{"compound": "Ti3B2O", "space_group": "Cmmm", "method": "DFT (PBE)", "ΔHf [eV atom⁻¹]": -1.43}
{"compound": "NiRhAl4", "space_group": "R-3m, no. 166", "method": "DFT (PBE)", "ΔHf [eV atom⁻¹]": -0.55}
{"compound": "CuS2", "space_group": "C2, no. 5", "method": "r2SCAN+rVV10", "ΔHf [eV atom⁻¹]": -0.05}
{"compound": "Lu6FeSb2", "space_group": "P-62m, no. 189", "method": "DFT (PBE)", "ΔHf [eV atom⁻¹]": -0.53}
{"compound": "AlPO4", "space_group": "I-4, no. 82", "expt.": "AlPO4 (phase not stated): formation enthalpy -1733.8 kJ/mol (single crystal, 298 K)", "method": "r2SCAN meta-GGA", "ΔHf [eV atom⁻¹]": -2.84}
{"compound": "BaYb4O5", "space_group": "I4/m, no. 87", "method": "r2SCAN meta-GGA", "ΔHf [eV atom⁻¹]": -3.00}
{"compound": "Sr3Ga2P4", "space_group": "Pnnm", "method": "HSE06 hybrid DFT", "ΔHf [eV atom⁻¹]": -0.97}
{"compound": "NbSBr", "space_group": "P2_1/m, no. 11", "method": "r2SCAN+rVV10", "ΔHf [eV atom⁻¹]": -1.21}
{"compound": "ScWB4", "space_group": "P6/mmm, no. 191", "method": "r2SCAN meta-GGA", "ΔHf [eV atom⁻¹]": -0.63}
{"compound": "Hg3IBr5", "space_group": "Cmc21", "method": "r2SCAN+rVV10", "ΔHf [eV atom⁻¹]": -0.51}
{"compound": "KSmS2", "space_group": "R-3m, no. 166", "method": "r2SCAN meta-GGA", "ΔHf [eV atom⁻¹]": -2.17}
{"compound": "RuRhH6", "space_group": "Imm2, no. 44", "system": "no spin", "method": "r2SCAN meta-GGA", "ΔHf [eV atom⁻¹]": 0.12}
{"compound": "Cu2ZnSiPo4", "space_group": "I-4, no. 82", "method": "HSEsol", "ΔHf [eV atom⁻¹]": -0.05}
{"compound": "Ti3Mo", "space_group": "Immm, no. 71", "method": "r2SCAN meta-GGA", "ΔHf [eV atom⁻¹]": -0.05}
{"compound": "chalcopyrite GaAlP2", "method": "r2SCANh", "ΔHf [eV atom⁻¹]": -0.66}
{"compound": "Ba3GeO5", "space_group": "I4/mcm, no. 140", "method": "r2SCAN meta-GGA", "ΔHf [eV atom⁻¹]": -2.74}